First-principles data

We ran r²SCAN+rVV10 on the reaction PCl3(g) → PCl2* + Cl* (dissociative adsorption) at the two atoms of one dimer (bare Ge and bare Ge) on otherwise H-covered Ge(001)-2×1 (2.56 nm² cell) and found that its transition-state interatomic distance of the P–Ge bond made in the reaction is 2.76 angstrom, its transition-state interatomic distance of the Cl–Ge bond made in the reaction is 2.36 angstrom, its d(P–Cl) at the TS (bond cleaved) is 2.44 angstrom and its minimum possible magnitude of the imaginary frequency at the saddle point is 121 1/cm.